First-principles data

GGA-PBEsol run on MoFeO4 in No. 216, substitutional S on the O site, substitution level 1/16 finished: lattice constant a = 8.341 Å, mean distance from the doped site to its 2 nearest neighbours = 2.229 Å, change in volume per atom = -3.360 %
r²SCAN run on SrH4N2 in No. 70, substitutional Sc on the Sr site, substitution level 1/4 finished: lattice constant a = 7.346 Å, lattice constant b = 7.538 Å, lattice constant c = 11.10 Å, mean distance from the doped site to its 14 nearest neighbours = 2.521 Å, change in volume per atom = -6.540 %
HSE06+D3 run on SnZrS4 in No. 15 finished: lattice constant a = 12.15 Å, lattice constant b = 7.372 Å, lattice constant c = 6.328 Å, density = 3.963 g/cm³, mean distance to the nearest neighbour = 2.521 Å, β of the conventional cell = 91.04 °
r²SCAN run on MnSbS2Cl in No. 62, substitutional Se on the S site (5-fold site), substitution level 1/16 (remark: not the ground state) finished: lattice constant a = 9.559 Å, lattice constant b = 3.821 Å, lattice constant c = 12.41 Å, mean distance from the doped site to its 5 nearest neighbours = 2.836 Å, change in volume per atom = 0.684 %
HSE run on Fr2AsCl5 in No. 107, substitutional S on the Cl site (site 2 of 2), substitution level 1/20 finished: lattice constant a = 7.957 Å, lattice constant c = 9.687 Å, mean distance from the doped site to its nearest neighbour = 2.134 Å, change in volume per atom = 0.103 %
HSE run on Sr2GeO4 in No. 70 finished: lattice constant a = 6.584 Å, lattice constant b = 10.51 Å, lattice constant c = 13.05 Å, density = 4.587 g/cm³, mean distance to the nearest neighbour = 1.968 Å, mean distance from Ge to its 4 nearest neighbours = 1.763 Å
HSE run on MnCaGe2O7 in No. 5 finished: lattice constant a = 6.785 Å, lattice constant b = 8.272 Å, lattice constant c = 4.694 Å
r²SCAN run on Sn2GeSi5 in P3m1, Sb substituting for Ge (site 2 of 2), 1 in 6 finished: lattice constant a = 4.075 Å, lattice constant c = 26.82 Å, mean distance from the doped site to its 4 nearest neighbours = 2.632 Å, change in volume per atom = 1.069 %
r²SCAN+rVV10 run on Mo3TiSe2Te6 in No. 156 finished: lattice constant a = 3.528 Å, lattice constant c = 27.66 Å
HSE run on Ni3Mg2O8 in No. 12 finished: lattice constant a = 9.910 Å, lattice constant b = 5.558 Å, lattice constant c = 4.729 Å
r²SCAN run on Cd4Se3Te in No. 160, substitutional Br on the Se site (site 3 of 3), substitution level 1/12 finished: lattice constant a = 4.447 Å, lattice constant c = 43.40 Å, mean distance from the doped site to its 4 nearest neighbours = 2.927 Å, change in volume per atom = 1.983 %
r²SCAN run on Ga6Cu6Y in No. 12, substitutional Si on the Ga site (site 3 of 3), substitution level 1/12 finished: lattice constant a = 9.800 Å, lattice constant b = 8.648 Å, lattice constant c = 5.112 Å, mean distance from the doped site to its 6 nearest neighbours = 2.473 Å, change in volume per atom = -0.469 %
r²SCAN run on MgSc2MnO6 in R-3, Na substituting for Mg, 1 in 4 finished: lattice constant a = 5.306 Å, lattice constant c = 13.18 Å, mean distance from the doped site to its 6 nearest neighbours = 2.201 Å, change in volume per atom = 1.746 %
r²SCAN run on D019 MoCo3 in P63/mmc, V substituting for Co, 1 in 18 finished: lattice constant a = 5.081 Å, lattice constant c = 4.111 Å, mean distance from the doped site to its 12 nearest neighbours = 2.558 Å, change in volume per atom = 1.221 %
GGA-PBEsol run on TiAl3-type Pd3In in I4/mmm, Er substituting for Pd (site 1 of 2), 1 in 24 finished: lattice constant a = 4.110 Å, lattice constant c = 7.552 Å, mean distance from the doped site to its 12 nearest neighbours = 2.877 Å, change in volume per atom = 1.885 %
HSE run on wolframite-type TaScO4, substitutional vanadium on the Sc site, substitution level 1/4 finished: lattice constant a = 4.757 Å, lattice constant b = 5.665 Å, lattice constant c = 5.093 Å, mean distance from the doped site to its 6 nearest neighbours = 2.043 Å, change in volume per atom = -1.562 %
r²SCAN run on HgBeS2 in No. 122, substitutional Zn on the Be site, substitution level 1/8 finished: lattice constant a = 5.510 Å, lattice constant c = 10.37 Å, mean distance from the doped site to its 4 nearest neighbours = 2.309 Å, change in volume per atom = 2.034 %
r²SCAN run on Bi2Sb2Te3 in No. 166, substitutional As on the Bi site, substitution level 1/8 finished: lattice constant a = 4.359 Å, lattice constant c = 43.28 Å, mean distance from the doped site to its 3 nearest neighbours = 2.802 Å, change in volume per atom = -1.389 %
HSE run on β-TaBiO4, substitutional Sr on the Ta site (site 1 of 2), substitution level 1/4 finished: lattice constant a = 5.384 Å, lattice constant b = 8.206 Å, lattice constant c = 7.686 Å, mean distance from the doped site to its 6 nearest neighbours = 2.439 Å, change in volume per atom = 2.242 %
r²SCAN run on ZnGeAs2 in No. 115, substitutional Ga on the Ge site, substitution level 1/8 finished: lattice constant a = 3.972 Å, lattice constant c = 5.697 Å, mean distance from the doped site to its 4 nearest neighbours = 2.465 Å, change in volume per atom = -0.244 %
r²SCAN run on Ag3AsS4 in Pmn21, Ge substituting for Ag (site 1 of 2), 1 in 12 finished: lattice constant a = 8.058 Å, lattice constant b = 6.777 Å, lattice constant c = 6.590 Å, mean distance from the doped site to its 4 nearest neighbours = 2.499 Å, change in volume per atom = -0.643 %
r²SCAN run on K3YB2O6 in Pnnm, S substituting for O (site 2 of 2), 1 in 24 finished: lattice constant a = 6.883 Å, lattice constant b = 9.395 Å, lattice constant c = 5.585 Å, mean distance from the doped site to its nearest neighbour = 1.849 Å, change in volume per atom = 2.426 %
r²SCAN+D3(BJ) run on BiSeI in No. 11, substitutional Br on the I site, substitution level 1/8 finished: lattice constant a = 6.763 Å, lattice constant b = 4.213 Å, lattice constant c = 7.504 Å, mean distance from the doped site to its 3 nearest neighbours = 3.115 Å, change in volume per atom = -1.252 %
r²SCAN run on InLuO3 in No. 62 finished: lattice constant a = 5.719 Å, lattice constant b = 8.159 Å, lattice constant c = 5.402 Å